DFT results

- InAl3As4 [P-43m], Er on In's site, an ordered alloy: DD-RSH-CAM only thermodynamically stable charge state 0.00 e
- rhombohedral Bi2Se3, Al on Bi's site: DD-RSH-CAM (remark: a further charge may be stable; this method missed its lab check) only thermodynamically stable charge state 0.00 e
- rhombohedral diantimony tritelluride, Er dopant on a Sb site (Er(Sb)): r2SCAN+rVV10 with HSE06 band edges (remark: this method missed its lab check) only thermodynamically stable charge state 0.00 e
- galena (lead monosulfide) [Fm-3m, #225], Be dopant on a Pb site (Be(Pb)): DD-RSH-CAM (remark: this method missed its lab check) only thermodynamically stable charge state 0.00 e